DFT results

r2SCAN gives tetragonal Mn2B (I4/mcm, tetragonal) a net spin moment of 0.02 Bohr magnetons per atom.
r2SCAN gives ThMg (Pm-3m) a mass per unit volume of 7.46 g/cc, an E_hull (compound itself excluded from the hull) of 96 meV atom⁻¹, a cohesion energy of 3.73 eV/atom and a DOS at the Fermi level of 0.72 per eV per atom.
r2SCAN gives Cd1 Mg2 Se3 (Cc, monoclinic) a formation energy from the elements of -1.23 eV/atom.
r²SCAN+rVV10 gives Ag1 In1 Mg1 Se3 (Cm, monoclinic) a mass per unit volume of 4.94 g/cc, an E_hull (compound itself excluded from the hull) of 24 meV atom⁻¹ and a cohesion energy of 3.41 eV/atom.
HSE06 predicts that Al2Te3 (Cc) has a calculated E_g (direct) of 2.30 eV, a mass per unit volume of 4.45 g/cc and an E_hull (compound itself excluded from the hull) of 22 meV atom⁻¹. Measurements on Al2Te3 (phase not stated) find a density of 4.54 g/cm³. Measurements on Al2Te3 (wurtzite, P63mc) find an optical gap of 2.2 eV (300 K).
r2SCAN predicts that cubic pyrochlore Y2Ge2O7 has a low-frequency dielectric constant of 16.7.
r2SCAN predicts that ThCr2Si2-type BaCo2As2 has a formation energy from the elements of -0.63 eV/atom.
r2SCAN gives CuGa2AsSe2 (I-4m2) a formation energy from the elements of -0.52 eV/atom.